First-principles data

| Crystal | Space group | System | Method | m<sub>e</sub>* [m₀] |
|---|---|---|---|---|
| monoclinic TaNO | C2/m | +1.6% biaxial strain in the (001) plane, other dimensions held | DFT (PBEsol) | 1.21 |